{"compound": "Na2Cr2AsS6", "space_group": "C2/m", "method": "r²SCAN", "effective density of valence states at 300 K [per cm³]": 1.6e+20, "distance to the next valence band of its spin [eV]": 0.78, "distance to the valence top of the other spin [eV]": 0.59}
{"compound": "Cl2CuF2K2", "space_group": "Cmce", "method": "r²SCAN", "effective density of valence states at 300 K [per cm³]": 1e+21, "distance to the next valence band of its spin [eV]": 0.00, "distance to the valence top of the other spin [eV]": 0.11}
{"compound": "C8H20N14Ni", "space_group": "P-1", "method": "r²SCAN+rVV10", "effective density of valence states at 300 K [per cm³]": 3.2e+20, "distance to the next valence band of its spin [eV]": 0.37, "distance to the valence top of the other spin [eV]": 0.91}
{"compound": "AlNb4Te8", "space_group": "R3m", "method": "r²SCAN+rVV10", "effective density of valence states at 300 K [per cm³]": 2.4e+20, "distance to the next valence band of its spin [eV]": 0.20, "distance to the valence top of the other spin [eV]": 0.12}